DFT results

| formula | system | method | remark | result |
|---|---|---|---|---|
| anatase (titanium dioxide) | B in an interstitial position (B(i)), in the growth that favours it most, with chemical potentials relative to the elements of -0.57 eV for B | r2SCAN with HSE06 band edges + a hydrogenic model with r2SCAN's band mass | a lower state may be missing; not checked against measurements | energy of formation for net charge +2 with the electron chemical potential at the VBM -6.19 eV; energy of formation for net charge +1 with the electron chemical potential at the VBM -2.58 eV; energy of formation for net charge 0 with the electron chemical potential at the VBM 1.05 eV |
| clean Co(0001) single-crystal surface | ordered monolayer of the alkyne C6H10 (R-C≡CH → RCC* + ½ H2, R = butyl), 3.81 molecules per nm², 1 per cell | rev-vdW-DF2 | this kind of calculation missed its lab check; such changes were mostly too negative | work function change upon coating -1.17 eV |
| extra Al atom in amorphous phosphosilicate with eight Si per P | charge 0, mean over cells | r2SCAN | not checked against measurements; the glass is a bond-switching model; a saddle is unconfirmed; charge or spin leaves the guest in some cells; a lower path may be missing | E_m (10 Å, from lowest-energy site) 6.27 eV |
| amorphous InGaZnO4 surface with an OH density of 6.9 nm⁻² | reaction O-H* + O-Zr(NEtMe)3* → (O)2Zr(NEtMe)2* + HNEtMe (later ligand exchange; following O-H* + Zr(NEtMe)4 → O-Zr(NEtMe)3* + HNEtMe; the grafted Zr is bonded to one O and one OH of the surface), 1.16 nm² cell | r2SCAN+rVV10 | this method missed its lab check on barriers; a higher saddle may lie on the way; may be largely strain; one patch of a glass that a learned potential made; the saddle covers only a later part of the step; the saddle may be that of another motion | E_a (relative to the path's starting point) 0.08 eV |
| gaseous SnI4 | name: tin tetraiodide | ωB97M-V without VV10//ωB97X-D3(BJ) | not checked against measurements | mean static electronic polarizability ⟨α⟩ 27.3 Å^3 |
| an isolated pair of neutral Be and Ar atoms | lowest electronic state found, relative to the separate atoms | scalar-relativistic r2SCAN | not checked against measurements | pair interaction energy at an interatomic distance of 0.7 Å 98.27 eV; pair interaction energy at an interatomic distance of 0.8 Å 67.00 eV; pair interaction energy at an interatomic distance of 0.9 Å 44.74 eV; pair interaction energy at an interatomic distance of 1 Å 29.46 eV; pair interaction energy at an interatomic distance of 1.1 Å 19.36 eV; pair interaction energy at an interatomic distance of 1.2 Å 12.83 eV |
| [CH3][N]1[SiH]2[N]([CH3])[C]12[CH3] adsorbed on Ir(111) | - | rev-vdW-DF2 | a pose with a barely broken bond is lower; some starts fell apart, so it may be short-lived | shortest Si–Ir bond length between adsorbate and surface 2.30 angstrom; shortest N–Ir bond length between adsorbate and surface 2.11 angstrom; shortest C–Ir bond length between adsorbate and surface 2.20 angstrom; d(C–H) in the adsorbate 1.15 angstrom; maximum C-N bond length within the adsorbate 1.54 angstrom; maximum N-Si bond length within the adsorbate 1.85 angstrom |
| reaction of MoO2F2 with SiH4 to form MoO2(SiH3)F and HF in the gas phase | - | ωB97M-V//ωB97X-D3(BJ) | - | κ_Eckart (highest TS, 100 °C) 2; κ_Eckart (highest TS, 200 °C) 1.5; κ_Eckart (highest TS, 300 °C) 1.3; κ_Eckart (highest TS, 400 °C) 1.2 |
| gaseous InH2Br | name: bromodihydridoindium | ωB97M-V without VV10//ωB97X-D3(BJ) | - | permanent dipole moment (PDM) 2.58 D |
| (100)-oriented Si0.5Ge0.5 with a 2×1 surface whose dimer atoms each carry one H | etch step (*Si)GeH3 + *Si-H → *Si + *Si + GeH4(g) (GeH4 leaving, with a neighbour's H; once the site has reacted with 2 H2), at the Ge that starts bonded to H at 1.53, H at 1.53, H at 1.54 and Si at 2.39 Å, whose 2.39 Å bond breaks, 1.22 nm² cell | r2SCAN+rVV10 | this method missed its lab check on desorption; may include the relief of strain in an etched pit; one random arrangement of the alloy | reaction energy (products separated) 1.95 eV; desorption energy of the gas-phase product 0.26 eV |
| H_i near the a-Al2O3/a-InGa3Zn2O8 interface | 5.7 Å into the amorphous Al2O3 from interface 2, bonded to 1 O at charge +1, bonded to 2 Al at charge -1 | r2SCAN | one site in one model; its depth differs with its charge; the same calculation in HSE06 missed its lab check | U_eff (q = 0) -3.19 eV |
| loss of one H atom from adsorbed CHCHCHC to the surface, forming CHCHCC* and H*, on Si-terminated CoSi2(111) | - | optB88-vdW//rev-vdW-DF2 | not checked against measurements | reaction energy with each species adsorbed separately 0.60 eV |
| gas-phase reaction TeH(OH) → Te + H2O | - | CCSD(T)//PBE0-D3(BJ) | not checked against measurements; the products need a change of spin | enthalpy of activation, ΔH‡, at T = 298 K for one step 165.4 kJ mol⁻¹ |
| amorphous mixed oxide of indium, gallium and zinc in the atomic proportions 1:3:2 | O atom (bonded to 2 Ga and 1 Zn; to 3 Ga and 1 Zn without the defect; 3.11 Å from the defect) at an O vacancy holding one H (charge +1; as H on metal; the missing O was bonded to 2 In, 1 Ga and 1 Zn; nearest metals In at 2.1 Å, In at 2.2 Å, Ga at 2.2 Å, Zn at 2.6 Å and Zn at 3.6 Å) | LAK on r2SCAN geometries | such values missed their lab check; a learned potential made the glass | C_Q(¹⁷O) -3.95 MHz |
| NH2/NH-terminated amorphous Si3N4 (4.3 NH2/nm², 4.3 NH/nm²) | reaction N-H* + HfCp2Me2 → N-Hf(C5H5)2Me* + CH4 (HfCp2Me2 = bis(cyclopentadienyl)dimethylhafnium) at a full inhibitor layer of acetylacetone (enol) (bound by Hacac + NH2* → C5H7O2* + NH3; 3.4 per nm²), 1.16 nm² cell, gas at 10 Pa | transition-state theory on ωB97M-V//r2SCAN+rVV10 | not checked against measurements; from a constrained structure, not a true saddle; its edge-sharing tetrahedra may be unusually reactive; one patch of a glass that a learned potential made; the final products' energy is unknown; the slab has a lower form; with estimated vibrations | log₁₀ of the net reaction rate per surface site (s⁻¹) at 150 °C, side reactions ignored -90.3; log₁₀ of the net reaction rate per surface site (s⁻¹) at 250 °C, side reactions ignored -73.6; log₁₀ of the net reaction rate per surface site (s⁻¹) at 350 °C, side reactions ignored -62.3 |
| aqueous conversion of [MoO3(C2H3O2)(OH)]²⁻ (distorted trigonal bipyramidal, singlet, ligand bound by 1 carboxyl O) to [MoO3(C2H3O2)(OH)(H2O)]²⁻ (octahedral, singlet, ligand bound by 1 carboxyl O) | balanced by liquid water; ligand, in any protonation state: acetate | LC-ωPBE-D3(BJ)/SMD//B3LYP-D4 with no outer waters | not checked against measurements | standard free energy change ΔG° at 25 °C 23.2 kJ mol⁻¹ |